the Pm-3m rubidium auride (100)/P4/nmm calcium hydride chloride (001) interface was studied in r²SCAN+rVV10 with HSE06 band edges, where its barrier height for holes going from RbAu to CaHCl equals 2.57 eV and its barrier height for electrons going from CaHCl to RbAu equals -2.18 eV.